Simulation summary

ordered GeSe$_{0.5}$Te$_{0.5}$ (Cm, No. 8) by LDA (remark: doubtful: it includes the strain energy of another functional's geometry) → energy measured from that of the R3m ordering with an unlike-pair fraction of 40% 10.65 meV atom⁻¹